the reaction SiHCl3* → SiHCl2* + Cl* on Co/Si-terminated CoSi(100) precovered with 20.5 Co per nm², 1.17 nm² cell; harmonic transition-state theory on r²SCAN+rVV10//rev-vdW-DF2 (remark: the same calculation in rev-vdW-DF2 missed its lab check on clean surfaces' barriers; the energy of spin polarization is rev-vdW-DF2's; it may split as it lands; the slab's lower magnetic state isn't used; further bonds break past the saddle); log₁₀ of the forward rate constant kf (s⁻¹) at 200 °C: 10.9; log₁₀ of the forward rate constant kf (s⁻¹) at 300 °C: 11.1; log₁₀ of the forward rate constant kf (s⁻¹) at 400 °C: 11.4
OH/H-terminated Ge(100)-(2×1) (one of each per dimer, all OH on the same side of the dimer row), surface Ge atom (bonded to H and 3 Ge; 1.6 Å below the adsorbate-free surface's top heavy atom) beside reacted SiH2I2 (split into H3IO2Si (with H2O2 from the slab, with no bond to the surface), H (on Ge) and I (on Ge)), coverage 0.78 per nm²; PBEsol ΔSCF on r²SCAN+rVV10 geometries (remark: its lab check passed, but had no case like this; a 3p hole stands in for the 3d one; other products may be lower); BE(Ge 3d5/2) relative to E_vac of the surface prior to adsorption (single-line experimental calibration): 33.92 eV; EB(Ge 3d5/2) − EB(substrate Ge 3d5/2): 0.05 eV
amorphous indium-gallium oxide (1:1 In:Ga), O atom (bonded to 2 In and 1 Ga; 2.55 Å from the defect) at an O vacancy (charge +2; the missing O was bonded to 1 In and 2 Ga; nearest metals In at 2.2 Å, Ga at 2.4 Å, Ga at 2.8 Å, In at 2.9 Å and In at 3.4 Å); LAK on r²SCAN geometries (remark: such values missed their lab check; a learned potential made the glass; includes a lasting rearrangement of the glass); ¹⁷O QCC (C_Q): 5.16 MHz
rutile SnO2, Al-on-Sn substitution adjacent to an Al-on-Sn substitution, in its lowest form at each charge; HSE06 (remark: the supercell may bias an open shell's anisotropy; not checked against measurements); lowest principal value of the force dipole tensor at defect charge q = 0 (positive when it dilates the crystal): -24.1 eV; intermediate principal elastic dipole component, charge 0 (sign convention: positive = expansive): -15.6 eV; P1 in the 0 charge state (elastic dipole principal values ordered P1 ≥ P2 ≥ P3, positive for dilatation of the crystal): -14.9 eV
polar o-ZrO2 with 12.5% of the cations replaced by Ce, (001) film at +2% biaxial strain, one quasi-random Zr28Ce4O64 cell, uniform polarization reversal with oxygen crossing the cation planes, through Pbcm; r²SCAN+rVV10; volume per cation at the transition state: 34.58 Å³; calculated band gap (at the transition state): 1.93 eV
perovskite BaZrO3 with 1 Zr replaced by Ce in a supercell of 8 formula units, stress-free, space group R-3; r²SCAN+rVV10 (remark: not checked against measurements); maximum atomic displacement of O relative to its ideal position: 0.31 Å
gaseous Ga(OH2), name: aquagallium; binary-encounter-Bethe (BEB) theory on G0W0 levels//ωB97X-D3(BJ) (remark: not checked against measurements); Maxwellian electron-impact ionization rate coefficient at Te = 2 eV: 3.1e-15 m³/s; Maxwellian electron-impact ionization rate coefficient at Te = 3 eV: 9.9e-15 m³/s; Maxwellian electron-impact ionization rate coefficient at Te = 5 eV: 2.9e-14 m³/s; Maxwellian electron-impact ionization rate coefficient at Te = 10 eV: 8.4e-14 m³/s
non-crystalline HfAl2O5, one Kr atom, at one cell's bottleneck, in a ring of 4 Al, 1 Hf and 5 O atoms, centred 1 Å from the nearest atom of the undisturbed glass, closest contact Kr to O 2.55 Å; rev-vdW-DF2 on r²SCAN+rVV10 geometries (remark: not checked against measurements; a learned potential made the glass; bonds of the glass change; one of the path's saddles is unconfirmed, so the barrier may be too low; a lower path may be missing); percolation barrier for permeation through the glass, measured from the free gas: 6.51 eV